With HSE06 on r2SCAN geometries, we obtain for an O atom (bonded to 3 In and 1 Zn; 3.91 Å from the defect) at an O vacancy holding one H (charge -1; as H on metal; the missing O was bonded to 2 In and 1 Ga; nearest metals In at 1.7 Å, In at 1.8 Å, In at 2.1 Å, In at 3.0 Å and In at 3.6 Å) in amorphous mixed oxide of indium, gallium and zinc in the atomic proportions 4:1:1 (remark: such values missed their lab check; a learned potential made the glass; it may ionize in a larger cell; metals trap two of the electrons, and in HSE06 such forms are almost never as stable as charge +1) a NQCC C_Q for ¹⁷O of 2.67 MHz.
Calculations on an ordered alloy with Ga on 1 of 8 Al sites in AlN [P63mc] (wurtzite structure, neutral Al7GaN8 cell of symmetry P3m1, in shear on (10-10) along [-12-10], other stresses relaxed) with DFT-PBEsol yield a shear stress (true) at 21% applied shear strain of 17.2 GPa, a shear stress (true) at 22.5% applied shear strain of 17.3 GPa, a shear stress (true) at 24.5% applied shear strain of 17.1 GPa and a shear stress (true) at 28% applied shear strain of 14.7 GPa.
With r2SCAN ΔSCF on r2SCAN+rVV10 geometries, we obtain for a C atom (bonded to 3 H and C) of intact adsorbed acetic acid on bare Ir(111) surface (coverage 0.98 × 10¹⁴ cm⁻²) (remark: not checked against measurements; the hole is probably overscreened in this small cell; a charge-transfer final state, so the main line may lie higher) a vacuum-referenced C 1s binding-energy shift (work function of the adsorbate-free surface added) vs. gas-phase AcOH (C bonded to 3 H and C) of -0.31 eV and a screening contribution to the C 1s binding energy shift with respect to C bound to 3 H and C in gaseous AcOH (adsorbate-free surface work function added) of -1.69 eV.
With r2SCAN+rVV10, we obtain for the band of the C-H stretch of CH bonded to two C and Ru (5 modes per cell) at the reacting site after the step Si-H* + RuCp2 → Si-Ru(C5H5)* + CpH on 2×1-reconstructed (100) face of silicon with one hydrogen atom chemisorbed on every dimer atom (simulation cell of 1.2 nm²) (remark: the product may have lower forms) a harmonic wave number of the lowest-energy mode in the band of 3212 cm⁻¹ and a position of the band's highest-lying mode in the harmonic approximation of 3235 cm⁻¹.
Calculations on an O atom (bonded to 3 In; 2.97 Å from the defect) at an O vacancy holding one H (charge +1; as H on metal; the missing O was bonded to 3 In; nearest metals In at 2.1 Å, In at 2.3 Å, In at 2.5 Å, In at 3.1 Å and In at 3.2 Å) in non-crystalline In-Zn oxide of metal composition In:Zn = 5:1 with HSE06 on r2SCAN geometries (remark: such values missed their lab check; a learned potential made the glass) yield a NQCC C_Q for ¹⁷O of 4.48 MHz.
Calculations on MoCl5 adsorbed on a full inhibitor layer of pivalic acid (bound by tBuCOOH + OH* → C5H9O2* + H2O; 3.6 per nm²) on a-Al₂O₃ with a surface OH coverage of 7.2 per nm² (supercell area of 1.11 nm²) with r2SCAN+rVV10 (remark: not checked against measurements; one patch of a glass that a learned potential made; the slab has a lower form) yield an E_ads of the molecule (negative = bound) of -0.43 eV.
With ωB97M-V//ωB97X-D3(BJ), we obtain for the gas-phase dissociation 2-C5F8⁺ → CF3CCCF2CF2⁺ + F (parent molecule: octafluoro-2-pentyne) (remark: not checked against measurements) a 0 K dissociation energy of 2.52 eV.
With DFT-HSE06, we obtain for (O₂)_i in a-InGaZnO₄ (at a site beside a void where it rests at charge 0 as a triplet O2 molecule, with O bonded to Zn at 2.47 Å, and O bonded to In at 2.52 Å, In at 2.59 Å) (remark: a learned potential made the glass; not checked against measurements, and a related check on crystals missed; one site in one model) an effective correlation energy U of 0.29 eV.
With RPBE//rev-vdW-DF2, we obtain for the reaction MoCl5(g) + 13/2 SiH2Cl2(g) → MoSi2(s) + 9/2 SiCl4(g) + 13/2 H2(g) (remark: this method missed its lab check, putting depositions too far uphill) a ΔE_rxn (electronic) of -4.03 eV, a Δ_rG at 200 °C, p_i = 1 bar for every gas of -5.20 eV, a Δ_rG at 300 °C, p_i = 1 bar for every gas of -5.39 eV and a Δ_rG at 400 °C, p_i = 1 bar for every gas of -5.59 eV.
With one-shot HSE06 on r2SCAN+rVV10 orbitals and geometries, we obtain for a freestanding Hf₀.₅Zr₀.₅O₂ membrane with (111) faces and 8 cation layers, derived from the polar oIII polymorph (Pca2_1) (P_s along c, interleaved Hf and Zr atomic layers, H⁺(ads) on the negative surface and OH⁻(ads) on the positive, 1 each per 45 Å² cell) (remark: not checked against measurements) a surface energy γ (mean of both faces, relative to the crystal and free H2O at 0 K) of 1.0 J/m2, a relative energy (references: bulk monoclinic P21/c and free H₂O, 0 K) of 234.5 meV per cation, a polymorph energy of the bulk from which the slab was cut, measured from the monoclinic (P21/c) bulk of 66.1 meV per cation and an adsorption energy ΔE_ads of H₂O on the bare slab, normalized per pair of surface charges added (negative if stabilizing) of -2.397 eV.
With DFT-PBEsol, we obtain for rutile-structured TiO₂ with O-site co-substitution of 1 N and 1 F per 8-f.u. supercell (most stable ordering identified (Cm), optimized at zero stress, undistorted rutile axes labeled so that a ≤ b) (remark: not checked against measurements) a cell parameter a of 4.608 Å, a b lattice parameter of 4.608 Å, a unit-cell dimension c of 2.960 Å, a volume per formula unit of 31.42 Å^3 and a max. cell-angle deviation from 90° of 0.9 degrees.
With r2SCAN+rVV10, we obtain for SiCl₄ on fluorinated β-Ga₂O₃(010) (2.9 terminal F and 8.7 bridging F per nm²) (molecular adsorption, coverage 0.73 nm⁻²) (remark: the surface is metastable, as it has a lower form; at best metastable, as a reacted form is lower in r2SCAN+rVV10) a net atoms-in-molecules (Bader) charge on the adsorbate of 0.25 e and a change in vacuum level on adsorption of -0.21 eV.
Calculations on a neutral Cu atom interacting with a neutral W atom in vacuum (lowest electronic state found, relative to the separated-atom limit) with scalar-relativistic Hartree-Fock (remark: not checked against measurements) yield an interaction energy at a separation of 0.8 Å of 415.7 eV and an interaction energy at a separation of 0.9 Å of 245.0 eV.
Calculations on one impact of a neutral 5 eV Ar atom on graphite(0001) (incident at 45° from the normal, on a line that passes 1.47 Å from C at the top and 0.92 Å from C at the top, slab at 0 K) with r2SCAN molecular dynamics (remark: the total energy wasn't well conserved; one trajectory, not a mean) yield a max. recoil KE of any C slab atom of 0.32 eV.
With r2SCAN + a Boltzmann size-effect model, we obtain for MgPd₅P [P4/mmm] ((111) single crystal, transport along [11̄0], fully diffuse surface scattering (p = 0)) (remark: not checked against measurements; its bulk resistivity comes from a calculation that missed its lab check) an electrical resistivity as a 5 nm thin film at 295 K of 38.8 micro-ohm cm, an electrical resistivity as a 10 nm thin film at 295 K of 26.2 micro-ohm cm and an electrical resistivity as a 20 nm thin film at 295 K of 19.3 micro-ohm cm.
With r2SCAN+rVV10, we obtain for MoOCl4 adsorbed on a full inhibitor layer of aniline (bound by aniline → C6H6N* + ½ H2; 2.0 per nm²) on bare W(110) (1.48 nm² cell) (remark: not checked against measurements) an E_ads of the molecule (negative = bound) of -5.72 eV.
With DFT-HSE06, we obtain for Cl on the C site in 4H-silicon carbide [P6₃mc] (4H polytype, charge 0, spin 1/2, on the hexagonal site of C, about Cs symmetry, nucleus: C with 4 Si at 1.83 to 1.91 Å, 1.83 Å from the atom with the most spin, mean of 2 alike) a ¹³C hyperfine A-tensor eigenvalue closest to zero of 22.9 MHz, a middle principal component of the carbon-13 HFC tensor (ordered by magnitude) of 23.1 MHz, an A(¹³C) principal value (largest in magnitude) of 30.4 MHz and a core-polarization correction to the ¹³C Fermi-contact hyperfine coupling of -0.80 MHz.
With r2SCAN+rVV10//rev-vdW-DF2, we obtain for the reaction RhCl(CO)2* → RhCl(CO)* + CO* on Al/Rh-terminated RhAl(110) (remark: the same calculation in rev-vdW-DF2 missed its lab check; it probably has a faster way to split) a reaction barrier measured from the adsorbed reactant of 0.21 eV and a TS energy vs. gas-phase reactant of -3.49 eV.
Calculations on an O atom (bonded to 2 In, 1 Ga and 1 Zn; 3.87 Å from the defect) at an O vacancy holding one H (charge -1; as H on metal; the missing O was bonded to 2 In and 1 Ga; nearest metals Ga at 1.5 Å, In at 1.7 Å, In at 2.3 Å, Ga at 3.8 Å and In at 3.9 Å) in amorphous In-Ga-Zn oxide (In:Ga:Zn = 2:1:1) with DFT-r2SCAN (remark: such values missed their lab check; a learned potential made the glass; metals trap two of the electrons, and in HSE06 such forms are almost never as stable as charge +1) yield a NQCC C_Q for ¹⁷O of 2.19 MHz and a quadrupolar asymmetry of 0.24.
With scalar-relativistic LDA, we obtain for an isolated pair of neutral Mg and Rh atoms (lowest electronic state found, head-on collision, by centre-of-mass energy) (remark: not checked against measurements) a closest-approach distance at 1 eV of 1.726 Å, a closest-approach distance at 3 eV of 1.635 Å, a closest-approach distance at 10 eV of 1.443 Å, a closest-approach distance at 30 eV of 1.222 Å, a closest-approach distance at 100 eV of 0.970 Å and a closest-approach distance at 300 eV of 0.733 Å.
With HSE06+rVV10 on r2SCAN+rVV10 geometries, we obtain for Sb adatom on freestanding h-BN monolayer with a one-ring, six-atom pore, 6 rim atoms each bonded to one H (remark: the same calculation in r2SCAN+rVV10 missed its lab check; a lower state that displaces an atom of the sheet isn't counted) an E_b at the lowest-energy site, relative to the free atom (positive = bound) of 0.20 eV and a most favourable site energy, adatom on the perfect sheet taken as zero of -0.03 eV.
Calculations on a neutral Y atom interacting with a neutral La atom in vacuum (lowest state found, impact parameter b = 0, vs. E_cm) with scalar-relativistic Hartree-Fock (remark: not checked against measurements) yield a closest-approach distance at 3 eV of 2.208 Å, a closest-approach distance at 10 eV of 1.904 Å, a closest-approach distance at 30 eV of 1.604 Å, a closest-approach distance at 100 eV of 1.276 Å, a closest-approach distance at 300 eV of 0.981 Å and a closest-approach distance at 1000 eV of 0.708 Å.
With scalar-relativistic MP2, we obtain for a neutral Pd atom interacting with a neutral Sb atom in vacuum (lowest unrestricted SCF solution located) (remark: unlike r2SCAN's) a 2M_S at R = 1.6 Å of 1.
With r2SCAN+rVV10//rev-vdW-DF2, we obtain for the dissociation of adsorbed CH₃CH₂OH into adsorbed CH₂CH₂OH and H on Cl-precovered Rh(111) (6.0 Cl atoms per nm²) (A = 1.01 nm²) (remark: the same calculation in rev-vdW-DF2 missed its lab check on clean surfaces' barriers; any barrier to entering the layer is left out; the slab's lower magnetic state isn't used) a TS energy vs. gas-phase reactant of -0.23 eV.
Calculations on C on Si's site next to F on O's site in α-quartz SiO2 [P3221] (charge 0, spin 1/2, about C1 symmetry, nucleus: O with 1 C at 1.37 Å and 1 Si at 1.64 Å, 1.37 Å from the atom with the most spin) with DD-PBE0 on HSE06 geometries yield an isotropic part of the ¹⁷O hyperfine tensor of -9.19 MHz, an electron–nuclear dipolar coupling constant T for ¹⁷O (A∥ = A_iso + 2T) of -17.3 MHz, an e²qQ/h for ¹⁷O of -9.40 MHz and a Voronoi atomic spin population ρ of 0.087 electrons.
Calculations on the elementary step Nb(CH₃)₃Cl₂* → Nb(CH₃)₂Cl₂* + CH₃* on the (101̄2) surface of NbSi₂ with non-spin-polarized r2SCAN+rVV10//rev-vdW-DF2 (remark: the same calculation in rev-vdW-DF2 missed its lab check; these minima needn't be the lowest) yield an E_a,fwd (from the adjacent pre-TS minimum) of 0.105 eV and an intrinsic reverse barrier from the local minimum adjoining the transition state on the product side of 1.173 eV.
Calculations on the gas-phase dissociative electron attachment e⁻ + GeMe3(Me-amd) → GeMe2(Me-amd)⁻ + CH3 (Me-amd: N,N'-dimethylacetamidinato) with B2GP-PLYP-D3(BJ)//ωB97X-D3(BJ) (remark: not checked against measurements) yield a thermodynamic threshold (T = 0 K) of 1.70 eV.
With DFT-r2SCAN, we obtain for an interstitial B atom in baddeleyite-type hafnium oxide (charge +3, C1 symmetry, local vibrational mode: the highest of 3) (remark: its lab check passed, but had no case like this; the structure may be metastable in r2SCAN) an ω_harm of 1103 cm⁻¹, a harmonic wavenumber ν̃ after ¹¹B → ¹⁰B isotope substitution of the defect boron atom of 1145 cm⁻¹ and a harmonic frequency ω with an O atom 1.43 Å away from the defect's B labeled as ¹⁸O instead of ¹⁶O of 1094 cm⁻¹.
With DFT-r2SCAN, we obtain for the vacancy–O complex (V_Ge–Oᵢ) in zinc blende Si₀.₅Ge₀.₅ (ordered alloy, charge state 0) (remark: such values missed their lab check; one k-point can split like atoms by about 0.3 eV; the frozen core may make Si's shifts 10 to 20% too large) a Si 2p ΔBE (initial state, defective minus perfect crystal, 2-atom average at 1.9 Å from the defect center) of 0.81 eV, a Si 2p ΔBE (initial state, defective minus perfect crystal, 2-atom average at 2.6 Å from the defect center) of 0.26 eV and a Si 2p ΔBE (initial state, defective minus perfect crystal, 2-atom average at 4.2 Å from the defect center) of -0.09 eV.
With LAK on r2SCAN geometries, we obtain for an In atom (bonded to 5 O; to 4 O without the defect; 2.64 Å from the defect) at interstitial H (charge -1; as a hydroxyl; nearest metals In at 2.6 Å, In at 2.7 Å, In at 2.8 Å, In at 2.8 Å and In at 3.1 Å) in amorphous In₂O₃ (a-In₂O₃) (remark: such values missed their lab check, which had only other elements; a learned potential made the glass; it may ionize in a larger cell; metals trap two of the electrons, and in HSE06 such forms are almost never as stable as charge +1; includes a lasting rearrangement of the glass; the sign means little, as η is near 1) a ¹¹⁵In nuclear quadrupole coupling constant (C_Q) of 183 MHz.
With DFT-r2SCAN, we obtain for Ni on the Al site in Al₃Nb (niobium trialuminide) [I4/mmm] (Al site (2b) in the TiAl3-type structure) (remark: it's magnetic in only some functionals) a ΔV_rel, 256-site supercell of -2.5 Å^3, a distance from the point-defect atom to the closest niobium atom of 2.73 Å, a Q_Bader(Ni), defect atom of -0.79 e and a local magnetic moment of the Ni defect atom, positive when parallel to the cell's total moment of 0.56 μB.
With rev-vdW-DF2, we obtain for the reaction Sc(N(CH3)2)* + H* → Sc* + HN(CH3)2* on Al/Sc-terminated Al3Sc(111) (remark: this method missed its lab check; the saddle is only one stage's, and another may be higher; DFT didn't follow the whole path) an E_a relative to separately adsorbed reactants of 1.23 eV.